According to HSE06 hybrid DFT, VPd [P4/nmm, tetragonal] (remark: doubtful: it includes the strain energy of another functional's geometry) has a formation energy per atom of -0.26 eV/atom.

According to r2SCAN+SOC, ZrPSe [Immm, orthorhombic] has a formation energy per atom of -1.31 eV/atom.

At the DFT (PBEsol) level, KPtO6I [P312] shows a formation energy per atom of -0.83 eV/atom.

At the DFT-LDA level, InSeF [C2/m] (remark: doubtful: it includes the strain energy of another functional's geometry) shows a formation energy per atom of -1.43 eV/atom.

According to DFT (PBEsol), Ca₂AsI [R3m, rhombohedral] has a formation energy per atom of -1.45 eV/atom.

According to PET-OMAD-S (machine-learned potential), Hf2Ti2CN [Cmmm] has a formation energy per atom of -1.07 eV/atom.

At the PET-OMat-S (machine-learned potential) level, Na₂RuClBr₅ [I4mm, tetragonal] shows a formation energy per atom of -0.98 eV/atom.

According to r2SCAN meta-GGA, ZrTaAu₈ [Cmmm, orthorhombic] has a formation energy per atom of -0.16 eV/atom.

At the PET-MAD-S 1.6 (machine-learned potential) level, Sc₄InN₂S [P6̄m2, hexagonal] shows a formation energy per atom of -1.76 eV/atom.

According to rSCAN, Ti₆Zn₂As [P6̄2m, hexagonal] (remark: doubtful: it includes the strain energy of another functional's geometry) has a formation energy per atom of -0.40 eV/atom.

According to r2SCAN meta-GGA, MgSiSb2 [I-42d] has a formation energy per atom of -0.12 eV/atom.

At the PET-MAD-S 1.6 (machine-learned potential) level, RhCu2Al3 [P-3m1] shows a formation energy per atom of -0.56 eV/atom.

At the HSE06 hybrid DFT level, TiTaNbIr [F4̄3m, cubic] shows a formation energy per atom of -0.57 eV/atom.

According to r2SCAN meta-GGA, Ti₃Pt₃GeSi₂ [Imm2, orthorhombic] has a formation energy per atom of -1.04 eV/atom.

At the r2SCAN meta-GGA level, GaAlS2Se [Cm] shows a formation energy per atom of -0.98 eV/atom.

According to vdW-DF-cx, SnPbGe4 [Imm2] has a formation energy per atom of 0.13 eV/atom.

At the HSE06+D3(BJ) level, TaNbO₂I₆ [Cm, monoclinic] shows a formation energy per atom of -1.41 eV/atom.

At the r2SCAN+D3(BJ) level, BaPt₂BAs [I4mm, tetragonal] shows a formation energy per atom of -0.57 eV/atom.

At the HSE06 hybrid DFT level, CsSbCl₆ (cesium hexachloroantimonate) [R3̄, rhombohedral] shows a formation energy per atom of -1.17 eV/atom.

At the HSE06 hybrid DFT level, SrPd₃PtAg [R3m, rhombohedral] shows a formation energy per atom of -0.45 eV/atom.

At the r2SCAN meta-GGA level, Na2CuPS4 [I-42m] shows a formation energy per atom of -0.73 eV/atom.

According to r2SCAN meta-GGA, BaSrCu₂Ga₂ [P3̄m1, trigonal] has a formation energy per atom of -0.25 eV/atom.

According to r2SCAN+rVV10+SOC, InGa₂Al₂Sb₅ [Cm, monoclinic] (remark: doubtful: it includes the strain energy of another functional's geometry) has a formation energy per atom of -0.21 eV/atom.

According to r2SCAN+rVV10, SrGe₂Br₅Cl [Cm, monoclinic] has a formation energy per atom of -1.37 eV/atom.

At the optPBE-vdW level, Ti₃Ir [Cmcm, orthorhombic] shows a formation energy per atom of -0.58 eV/atom.

At the rev-vdW-DF2 level, Ti2RhPtPb2 [P-6m2] shows a formation energy per atom of -0.25 eV/atom.

According to DFT (PBEsol), K₃BP₂ [C2/c, monoclinic] has a formation energy per atom of -0.37 eV/atom.

According to r2SCAN meta-GGA, BaZrSe₂ [P6₃/mmc, hexagonal] has a formation energy per atom of -1.65 eV/atom.

At the DFT-LDA level, MgHg2Zn2Se5 [I-4m2] shows a formation energy per atom of -0.57 eV/atom.

At the DFT-LDA level, GaPSe₄ [P4̄2c, tetragonal] (remark: doubtful: it relaxed to a cell whose proportions differ from the given one's by over 8%) shows a formation energy per atom of -0.22 eV/atom.

At the SevenNet-l3i5 (machine-learned potential) level, PbRhF₆ [R3̄, rhombohedral] shows a formation energy per atom of -1.91 eV/atom.

At the r2SCAN meta-GGA level, TiZrSnS2Se4 [Cm] (remark: doubtful: it includes the strain energy of another functional's geometry) shows a formation energy per atom of -1.11 eV/atom.